| Crystal | Space group | Case | Functional | Result |
|---|---|---|---|---|
| Zn$_6$ZrO$_8$ | No. 225 | - | optPBE-vdW | energy of formation -1.80 eV/atom |
| C15 TaV$_2$ | No. 227 | biaxial ε$_∥$ = +1.6%, (111) plane | DFT (r2SCAN) | lowest optical phonon at the zone centre (negative if imaginary) 153.2 cm⁻¹ |